With DFT-r2SCAN, we obtain for Al₂Ir₃Nb in No. 123 a density of states at the Fermi level with spin-orbit coupling of 0.28 per eV per atom and a cohesive energy E_c including the spin-orbit interaction of 6.37 eV/atom.

Calculations on CoFe₆Pt₅ in No. 71 with DFT-r2SCAN yield a density of states at the Fermi level with spin-orbit coupling of 0.73 per eV per atom and a cohesive energy E_c including the spin-orbit interaction of 5.10 eV/atom.

With DFT-r2SCAN, we obtain for Hf4GaC2Te in P-6m2 a density of states at the Fermi level with spin-orbit coupling of 0.19 per eV per atom.

Calculations on OsCl4F2 in P-1 with r2SCAN+rVV10 yield a density of states at the Fermi level with spin-orbit coupling of 0.35 per eV per atom and a cohesive energy E_c including the spin-orbit interaction of 3.19 eV/atom.

With DFT-r2SCAN, we obtain for Pd₁₂PtSb₃ in No. 123 a density of states at the Fermi level with spin-orbit coupling of 0.36 per eV per atom.

With DFT-r2SCAN, we obtain for AuCa₂Cu₃Ga₄ in No. 115 a density of states at the Fermi level with spin-orbit coupling of 0.42 per eV per atom.

With r2SCAN+rVV10, we obtain for La₂SiTe in No. 123 a density of states at the Fermi level with spin-orbit coupling of 0.28 per eV per atom.

Calculations on Au₃Cu₂Pt₂ in No. 2 with DFT-r2SCAN yield a density of states at the Fermi level with spin-orbit coupling of 0.34 per eV per atom.

Calculations on Ta₂Tc₃Zr in No. 123 with DFT-r2SCAN yield a density of states at the Fermi level with spin-orbit coupling of 0.48 per eV per atom.

With r2SCAN+rVV10, we obtain for LaMg2Sb2 in P-3m1 a density of states at the Fermi level with spin-orbit coupling of 0.41 per eV per atom.

Calculations on MnPt₄ in No. 12 with DFT-r2SCAN yield a density of states at the Fermi level with spin-orbit coupling of 0.85 per eV per atom and a cohesive energy E_c including the spin-orbit interaction of 5.15 eV/atom.

With DFT-r2SCAN, we obtain for AlMn₃Pt₁₂ in No. 123 a density of states at the Fermi level with spin-orbit coupling of 0.75 per eV per atom and a cohesive energy E_c including the spin-orbit interaction of 5.23 eV/atom.

Calculations on NiSeSn in No. 198 with DFT-r2SCAN yield a density of states at the Fermi level with spin-orbit coupling of 0.19 per eV per atom.

Calculations on Bi₅O₂S₅ in No. 12 with DFT-r2SCAN yield a density of states at the Fermi level with spin-orbit coupling of 0.24 per eV per atom.

With DFT-r2SCAN, we obtain for NpOSe in P4/nmm a density of states at the Fermi level with spin-orbit coupling of 0.05 per eV per atom.

Calculations on AgBa₈IrPt₂ in No. 10 with DFT-r2SCAN yield a density of states at the Fermi level with spin-orbit coupling of 0.34 per eV per atom.

With DFT-r2SCAN, we obtain for CoFeSn₄ in No. 97 a density of states at the Fermi level with spin-orbit coupling of 0.43 per eV per atom.

With DFT-r2SCAN, we obtain for Y5AgSn3 in P63/mcm a density of states at the Fermi level with spin-orbit coupling of 0.61 per eV per atom.

Calculations on Sr2Pd4Ge3Bi in P-4m2 with DFT-r2SCAN yield a density of states at the Fermi level with spin-orbit coupling of 0.45 per eV per atom.

With DFT-r2SCAN, we obtain for GaHfMgZn in No. 47 a density of states at the Fermi level with spin-orbit coupling of 0.30 per eV per atom.

Calculations on Ga₁₂Pt₇Y₂ in No. 174 with DFT-r2SCAN yield a density of states at the Fermi level with spin-orbit coupling of 0.21 per eV per atom.

Calculations on Pt₄ScSn₃Sr₂ in No. 115 with DFT-r2SCAN yield a density of states at the Fermi level with spin-orbit coupling of 0.51 per eV per atom.

Calculations on Fe4Ir2GaGe in P-4m2 with DFT-r2SCAN yield a density of states at the Fermi level with spin-orbit coupling of 0.55 per eV per atom.

Calculations on SnTiZr₃ in No. 14 with DFT-r2SCAN yield a density of states at the Fermi level with spin-orbit coupling of 0.83 per eV per atom.